With r2SCAN + one-dimensional multiphonon theory with HSE06 coupling, we obtain for Hg substituting for Ti in rutile titanium(IV) oxide (space group #136) (N↑ − N↓ equivalent to 0 μB at q = 0 and 1 μB at q = -1, higher-lying local minimum at q = 0) (remark: one charge is never the lowest (negative U); depends on the cell's size; the host also self-traps holes; other routes probably dominate; such values missed their lab check badly, and real capture can be far faster) a σ<sub>p</sub>(T = 300 K) for direct multiphonon capture of a hole at a defect of charge -1 of 1.7e-19 cm².
With DD-RSH-CAM, we obtain for Bi substituting for Si in zircon-type hafnium(IV) silicate (remark: a further charge may be stable; this method missed its lab check) a most positive stable charge state of 1 e.